Computed values

Task: estimate the r2SCAN + SOC result for holes in PbIF (P4/nmm).
Answer: peak thermoelectric power factor per relaxation time at 300 K 11 ×10¹⁰ W/(m K² s), peak thermoelectric power factor per relaxation time at 600 K 26 ×10¹⁰ W/(m K² s) and peak thermoelectric power factor per relaxation time at 900 K 40 ×10¹⁰ W/(m K² s)

Task: estimate the HSE06 + SOC result for n-type carriers in AuO (C2/c).
Answer: peak thermoelectric power factor per relaxation time at 300 K 17 ×10¹⁰ W/(m K² s), peak thermoelectric power factor per relaxation time at 600 K 34 ×10¹⁰ W/(m K² s) and peak thermoelectric power factor per relaxation time at 900 K 51 ×10¹⁰ W/(m K² s)

Q: What does r2SCAN + SOC give for free holes in WMoSeS<sub>3</sub> (P3m1) (remark: The undoped crystal's own electrons and holes change the coefficient by 10 μV/K or more up to 10¹⁹ per cm³ at 900 K, and the second set's often at heavier doping and lower temperature too. Those values hang on the gap, and on giving electrons and holes the same relaxation time. r2SCAN usually makes a gap too narrow. HSE06 gives these bands a gap of 1.08 eV)?
A: The peak thermoelectric power factor per relaxation time at 300 K is 4.0 ×10¹⁰ W/(m K² s), the peak thermoelectric power factor per relaxation time at 600 K is 12 ×10¹⁰ W/(m K² s) and the peak thermoelectric power factor per relaxation time at 900 K is 24 ×10¹⁰ W/(m K² s).

Q: What does HSE06 + SOC give for free holes in tetragonal barium carbide (I4/mmm)?
A: The peak thermoelectric power factor per relaxation time at 300 K is 96 ×10¹⁰ W/(m K² s), the peak thermoelectric power factor per relaxation time at 600 K is 120 ×10¹⁰ W/(m K² s) and the peak thermoelectric power factor per relaxation time at 900 K is 120 ×10¹⁰ W/(m K² s).

Q: What does HSE06 + SOC give for n-type carriers in AsSe<sub>2</sub> (C2/m)?
A: The peak thermoelectric power factor per relaxation time at 300 K is 19 ×10¹⁰ W/(m K² s), the peak thermoelectric power factor per relaxation time at 600 K is 45 ×10¹⁰ W/(m K² s) and the peak thermoelectric power factor per relaxation time at 900 K is 67 ×10¹⁰ W/(m K² s).

Task: estimate the r2SCAN + SOC result for electrons in InAl3As4 (P-43m).
Answer: maximum S²σ/τ at 300 K for abs(S) ≥ 100 μV/K 11 ×10¹⁰ W/(m K² s) and maximum S²σ/τ at 600 K for abs(S) ≥ 100 μV/K 39 ×10¹⁰ W/(m K² s)

Q: What does r2SCAN + SOC give for n-type carriers in CsYbBr<sub>3</sub> (Pm-3m) (remark: The undoped crystal's own electrons and holes change the coefficient by 10 μV/K or more up to 10¹⁹ per cm³ at 600 K and up to 10¹⁹ at 900 K, and the second set's often at heavier doping and lower temperature too. Those values hang on the gap, and on giving electrons and holes the same relaxation time. r2SCAN usually makes a gap too narrow. HSE06 gives these bands a gap of 2.36 eV)?
A: The maximum S²σ/τ at 300 K for abs(S) ≥ 100 μV/K is 2.3 ×10¹⁰ W/(m K² s) and the maximum S²σ/τ at 600 K for abs(S) ≥ 100 μV/K is 29 ×10¹⁰ W/(m K² s).

Task: estimate the r2SCAN + SOC result for n-type carriers in La<sub>3</sub>Si<sub>6</sub>N<sub>11</sub> (P4bm).
Answer: peak thermoelectric power factor per relaxation time at 300 K 15 ×10¹⁰ W/(m K² s), peak thermoelectric power factor per relaxation time at 600 K 17 ×10¹⁰ W/(m K² s) and peak thermoelectric power factor per relaxation time at 900 K 16 ×10¹⁰ W/(m K² s)

Task: estimate the r2SCAN + SOC result for free holes in LiRh<sub>2</sub>Si<sub>2</sub> (P4/mbm) (remark: The undoped crystal's own electrons and holes change the coefficient by 10 μV/K or more up to 10²¹ per cm³ at 300 K, up to 10²¹ at 600 K and up to 10²¹ at 900 K, and the second set's often at heavier doping and lower temperature too. Those values hang on the overlap, and on giving electrons and holes the same relaxation time. HSE06 gives these bands no gap).
Answer: peak thermoelectric power factor per relaxation time at 300 K 0.65 ×10¹⁰ W/(m K² s), peak thermoelectric power factor per relaxation time at 600 K 1.6 ×10¹⁰ W/(m K² s) and peak thermoelectric power factor per relaxation time at 900 K 2.0 ×10¹⁰ W/(m K² s)

Task: estimate the r2SCAN + SOC result for free holes in brannerite-type cadmium metavanadate.
Answer: peak thermoelectric power factor per relaxation time at 300 K 16 ×10¹⁰ W/(m K² s), peak thermoelectric power factor per relaxation time at 600 K 38 ×10¹⁰ W/(m K² s) and peak thermoelectric power factor per relaxation time at 900 K 50 ×10¹⁰ W/(m K² s)

Task: estimate the HSE06 + SOC result for electrons in Ca(N3)2 (Fddd).
Answer: maximum S²σ/τ at 300 K for abs(S) ≥ 100 μV/K 4.5 ×10¹⁰ W/(m K² s) and maximum S²σ/τ at 600 K for abs(S) ≥ 100 μV/K 16 ×10¹⁰ W/(m K² s)

Q: What does HSE06 + SOC give for n-type carriers in SrTiSi<sub>2</sub>O<sub>7</sub> (Cmcm)?
A: The peak thermoelectric power factor per relaxation time at 300 K is 14 ×10¹⁰ W/(m K² s), the peak thermoelectric power factor per relaxation time at 600 K is 19 ×10¹⁰ W/(m K² s) and the peak thermoelectric power factor per relaxation time at 900 K is 17 ×10¹⁰ W/(m K² s).

Q: What does r2SCAN + SOC give for n-type carriers in Y<sub>3</sub>Rh<sub>9</sub>Sn<sub>3</sub>Si<sub>2</sub> (P-62m) (remark: The undoped crystal's own electrons and holes change the coefficient by 10 μV/K or more up to 10²¹ per cm³ at 300 K, up to 10²¹ at 600 K and up to 10²¹ at 900 K, and the second set's often at heavier doping and lower temperature too. Those values hang on the overlap, and on giving electrons and holes the same relaxation time. HSE06 gives these bands no gap)?
A: The peak thermoelectric power factor per relaxation time at 300 K is 4.4 ×10¹⁰ W/(m K² s), the peak thermoelectric power factor per relaxation time at 600 K is 8.4 ×10¹⁰ W/(m K² s) and the peak thermoelectric power factor per relaxation time at 900 K is 10 ×10¹⁰ W/(m K² s).

Q: What does r2SCAN + SOC give for free holes in BaGeTeO<sub>6</sub> (P-31c) (remark: The holes are so heavy that they may hop rather than move in bands, which the calculation assumes)?
A: The peak thermoelectric power factor per relaxation time at 300 K is 16 ×10¹⁰ W/(m K² s), the peak thermoelectric power factor per relaxation time at 600 K is 16 ×10¹⁰ W/(m K² s) and the peak thermoelectric power factor per relaxation time at 900 K is 15 ×10¹⁰ W/(m K² s).

Q: What does r2SCAN + SOC give for n-type carriers in ZnPtO<sub>3</sub> (R-3)?
A: The peak thermoelectric power factor per relaxation time at 300 K is 23 ×10¹⁰ W/(m K² s), the peak thermoelectric power factor per relaxation time at 600 K is 43 ×10¹⁰ W/(m K² s) and the peak thermoelectric power factor per relaxation time at 900 K is 52 ×10¹⁰ W/(m K² s).

Task: estimate the r2SCAN + SOC result for free holes in Cd<sub>3</sub>ZnSe<sub>4</sub> (P-43m).
Answer: peak thermoelectric power factor per relaxation time at 300 K 7.1 ×10¹⁰ W/(m K² s), peak thermoelectric power factor per relaxation time at 600 K 27 ×10¹⁰ W/(m K² s) and peak thermoelectric power factor per relaxation time at 900 K 54 ×10¹⁰ W/(m K² s)

Q: What does HSE06 + SOC give for electrons in BaH2SiP4O14 (P-1)?
A: The peak thermoelectric power factor per relaxation time at 300 K is 3.0 ×10¹⁰ W/(m K² s), the peak thermoelectric power factor per relaxation time at 600 K is 8.3 ×10¹⁰ W/(m K² s) and the peak thermoelectric power factor per relaxation time at 900 K is 14 ×10¹⁰ W/(m K² s).

Task: estimate the HSE06 + SOC result for free holes in BaLaAuSeS<sub>2</sub> (Cmcm).
Answer: peak thermoelectric power factor per relaxation time at 300 K 9.1 ×10¹⁰ W/(m K² s), peak thermoelectric power factor per relaxation time at 600 K 20 ×10¹⁰ W/(m K² s) and peak thermoelectric power factor per relaxation time at 900 K 28 ×10¹⁰ W/(m K² s)

Task: estimate the r2SCAN + SOC result for n-type carriers in monoclinic germanium phosphide (remark: The undoped crystal's own electrons and holes change the coefficient by 10 μV/K or more up to 10¹⁹ per cm³ at 900 K, and the second set's often at heavier doping and lower temperature too. Those values hang on the gap, and on giving electrons and holes the same relaxation time. r2SCAN usually makes a gap too narrow. HSE06 gives these bands a gap of 1.10 eV).
Answer: maximum S²σ/τ at 300 K for abs(S) ≥ 100 μV/K 14 ×10¹⁰ W/(m K² s)

Q: What does r2SCAN + SOC give for holes in YOF (Pnma)?
A: The peak thermoelectric power factor per relaxation time at 300 K is 16 ×10¹⁰ W/(m K² s), the peak thermoelectric power factor per relaxation time at 600 K is 33 ×10¹⁰ W/(m K² s) and the peak thermoelectric power factor per relaxation time at 900 K is 35 ×10¹⁰ W/(m K² s).

Task: estimate the HSE06 + SOC result for n-type carriers in NaLiSe (Pnma).
Answer: peak thermoelectric power factor per relaxation time at 300 K 2.0 ×10¹⁰ W/(m K² s), peak thermoelectric power factor per relaxation time at 600 K 5.5 ×10¹⁰ W/(m K² s) and peak thermoelectric power factor per relaxation time at 900 K 9.7 ×10¹⁰ W/(m K² s)

Q: What does r2SCAN + SOC give for holes in CsAuSe3 (C2/c) (remark: The undoped crystal's own electrons and holes change the coefficient by 10 μV/K or more up to 10¹⁸ per cm³ at 900 K, and the second set's often at heavier doping and lower temperature too. Those values hang on the gap, and on giving electrons and holes the same relaxation time. r2SCAN usually makes a gap too narrow. HSE06 gives these bands a gap of 1.71 eV)?
A: The maximum S²σ/τ at 300 K for abs(S) ≥ 100 μV/K is 6.3 ×10¹⁰ W/(m K² s).

Q: What does r2SCAN + SOC give for free holes in Cd<sub>2</sub>Sn<sub>2</sub>Sb<sub>3</sub>As (C2) (remark: The undoped crystal's own electrons and holes change the coefficient by 10 μV/K or more up to 10¹⁹ per cm³ at 300 K, up to 10¹⁹ at 600 K and up to 10²⁰ at 900 K, and the second set's often at heavier doping and lower temperature too. Those values, of which some even have their sign reversed, hang on the gap, and on giving electrons and holes the same relaxation time. r2SCAN usually makes a gap too narrow. HSE06 gives these bands a gap of 0.04 eV)?
A: The maximum S²σ/τ at 300 K for abs(S) ≥ 100 μV/K is 3.9 ×10¹⁰ W/(m K² s), the maximum S²σ/τ at 600 K for abs(S) ≥ 100 μV/K is 15 ×10¹⁰ W/(m K² s) and the maximum S²σ/τ at 900 K for abs(S) ≥ 100 μV/K is 33 ×10¹⁰ W/(m K² s).

Q: What does r2SCAN + SOC give for electrons in CoAsS (P213) (remark: The undoped crystal's own electrons and holes change the coefficient by 10 μV/K or more up to 10¹⁹ per cm³ at 900 K, and the second set's often at heavier doping and lower temperature too. Those values hang on the gap, and on giving electrons and holes the same relaxation time. r2SCAN usually makes a gap too narrow. HSE06 gives these bands a gap of 1.72 eV)?
A: The peak thermoelectric power factor per relaxation time at 300 K is 24 ×10¹⁰ W/(m K² s), the peak thermoelectric power factor per relaxation time at 600 K is 57 ×10¹⁰ W/(m K² s) and the peak thermoelectric power factor per relaxation time at 900 K is 80 ×10¹⁰ W/(m K² s).